DFT results

With rev-vdW-DF2, we obtain for EtNH2 adsorbed on bare Mo(110) (non-dissociative adsorption, θ = 0.89 nm⁻²) (remark: the same calculation in r2SCAN+rVV10 missed its lab check) an electronic adsorption energy ΔE_ads, exothermic negative of -1.34 eV.
With ωB97X-D3(BJ), we obtain for gaseous CH3CF=CH2⁺ (doublet, cation of: 2-fluoropropene) a ZPE of 1.930 eV.